Al4PAs2Sb in R3m by MACE-MPA-0 (machine-learned potential) => bulk modulus 76 GPa
In2AuAsTe2 in I-4m2 by LDA+SOC => bulk modulus 56 GPa
Al2Ga3AsP4 in Imm2 by PET-OMat-S (machine-learned potential) => bulk modulus 75 GPa
AlYCO in P6_3mc by PET-MAD-S 1.6 (machine-learned potential) => bulk modulus 156 GPa
IrRu2W in Ama2 by GGA-PBEsol => bulk modulus 359 GPa
GaMoHfC in P-3m1 by PET-OMAD-S (machine-learned potential) => bulk modulus 161 GPa
SnAuBa in Imm2 by GGA-PBEsol => bulk modulus 50 GPa
CuNiIr in P3m1 by GGA-PBEsol => bulk modulus 248 GPa
ZnMgCa4O6 in C2/m by rigid-ion Morse (force field) => bulk modulus 131 GPa
Ti3S5Se in Cm by rVV10 => bulk modulus 41 GPa
Zn2AuRu in Fm-3m by GGA-PBEsol => bulk modulus 184 GPa
AgScSe2 in P3m1 by SevenNet-0 (machine-learned potential) => bulk modulus 53 GPa
V2TiWC4 in Pmm2 by SevenNet-0 (machine-learned potential) => bulk modulus 308 GPa
HgBaSbH in P4/nmm by GGA-PBEsol => bulk modulus 41 GPa
Nb3Mo5 in P4/mmm by PET-OMAD-S (machine-learned potential) => bulk modulus 218 GPa
Mg4CsP3 in P4/mmm by GGA-PBEsol => bulk modulus 32 GPa